Task: estimate the r²SCAN, of the electrons alone, at long wavelengths result for ordered Na0.25Li0.75I (space group Pmn21, orthorhombic).
Answer: birefringence magnitude 0.011 and index of refraction (n) 1.708

Task: estimate the r²SCAN, of the electrons alone, at long wavelengths result for GePb2S4 (space group P21, monoclinic).
Answer: birefringence magnitude 0.143 and index of refraction (n) 2.789